Task: estimate the r2SCAN+rVV10 result for Mg3HgTe4 [P-4m2, tetragonal].
Answer: density 4.83 g/cm³, energy above competing phases 8 meV/atom and cohesive energy 2.83 eV/atom

Q: What does r2SCAN+rVV10 give for Cu2ZnS6 [Pnnm, orthorhombic]?
A: The density is 4.27 g/cm³, the energy above competing phases is 63 meV/atom, the cohesive energy is 3.44 eV/atom and the states at Fermi level is 0.34 per eV per atom.

Q: What does r²SCAN give for Ti6MnFe14Si7 [R3, rhombohedral]?
A: The density is 7.01 g/cm³, the energy above competing phases is 40 meV/atom, the cohesive energy is 5.07 eV/atom and the states at Fermi level is 0.28 per eV per atom.

Q: What does r²SCAN give for scheelite LuNbO4?
A: The density is 7.73 g/cm³, the energy above competing phases is -102 meV/atom and the cohesive energy is 7.11 eV/atom.

Task: estimate the r2SCAN+rVV10 result for Ge3TeSe2 [P3m1, trigonal].
Answer: density 5.74 g/cm³, energy above competing phases 55 meV/atom and cohesive energy 3.48 eV/atom

Q: What does r2SCAN+rVV10 give for Ta3W4Si14 [C222, orthorhombic] (no spin)?
A: The density is 9.62 g/cm³, the cohesive energy is 6.36 eV/atom and the states at Fermi level is 0.194 per eV per atom.

Task: estimate the PBEsol result for Ca2Y [I4/mmm].
Answer: density 2.55 g/cm³, energy above competing phases 111 meV/atom and states at Fermi level 1.60 per eV per atom

Q: What does r2SCAN+rVV10 give for Ba2AgScO4 [P4/mmm, tetragonal]?
A: The density is 5.78 g/cm³, the energy above competing phases is -1 meV/atom and the cohesive energy is 5.65 eV/atom.

Q: What does r²SCAN give for VO [Pm-3m]?
A: The density is 5.62 g/cm³, the energy above competing phases is 67 meV/atom, the cohesive energy is 5.95 eV/atom and the states at Fermi level is 0.49 per eV per atom.
In the lab, VO (Fm-3m) shows a density of 5.758 g/cm³. In the lab, VO (cubic, Fm-3m) shows a cohesive energy of 6.1555 eV per atom (0 K).

Task: estimate the r²SCAN result for HfTaC2 [I41/amd].
Answer: density 13.58 g/cm³, energy above competing phases 16 meV/atom, cohesive energy 8.31 eV/atom and states at Fermi level 0.26 per eV per atom
When Ta0.5Hf0.5C (alloy, rock salt, Fm-3m) is measured, the density is 13.6 g/cm³ (X-ray diffraction).

Task: estimate the r²SCAN result for breithauptite (NiSb).
Answer: density 8.75 g/cm³, energy above competing phases -76 meV/atom, cohesive energy 3.85 eV/atom and states at Fermi level 0.43 per eV per atom
Experiment gives NiSb (P63/mmc) a density of 8.23 g/cm³ (hexagonal).

Q: What does optB86b-vdW give for ZnRe2O8 [P-3m1]?
A: The density is 5.34 g/cm³ and the energy above competing phases is -77 meV/atom.
Experiment gives ZnRe2O8 (phase not stated) a density of 5.46 g/cm³.